Simulation summary

Calculations on a surface P atom (bonded to 3 In, and to C of the adsorbate; 0.2 Å below the adsorbate-free surface's top heavy atom) beside intact adsorbed hexafluoroacetylacetone (enol) on clean (110)-oriented InP surface (adsorbed at an areal density of 0.68/nm²) with r2SCAN ΔSCF on r2SCAN+rVV10 geometries (remark: its lab check passed, but had no case like this) yield a P 2p3/2 core-level binding energy (CLBE, from the surface's pre-adsorption vacuum level, aligned to one measured peak) of 134.15 eV, a P 2p3/2 chemical shift referenced to the substrate's own P 2p3/2 line of 0.83 eV, an initial-state part of BE(P 2p3/2) − BE(substrate P 2p3/2) of 0.63 eV and a final-state component of the P 2p3/2 CLS (referenced to the substrate line) of 0.20 eV.